First-principles data

## R-stacked 2L-MoSe2 halfway along the sliding coordinate connecting the AbA BcB and AbA CaC states, site order bottom to top, uppercase = anion, symmetric double-gate doping, Tel = 300 K, fixed ions
rev-vdW-DF2 with spin-orbit coupling results
remark: not checked against measurements
relative electronic free energy at a hole concentration of 3×10¹³ cm⁻² (AbA BcB stacking as reference): 18.53 meV per unit cell
relative electronic free energy at a hole concentration of 1×10¹³ cm⁻² (AbA BcB stacking as reference): 17.89 meV per unit cell
relative electronic free energy at a hole concentration of 0.3×10¹³ cm⁻² (AbA BcB stacking as reference): 17.57 meV per unit cell
electronic free energy relative to AbA BcB stacking with no carriers: 17.43 meV per unit cell
electronic free energy Fel referenced to AbA BcB stacking at a sheet electron density of 0.3×10¹³ cm⁻²: 17.44 meV per unit cell
electronic free energy Fel referenced to AbA BcB stacking at a sheet electron density of 1×10¹³ cm⁻²: 17.45 meV per unit cell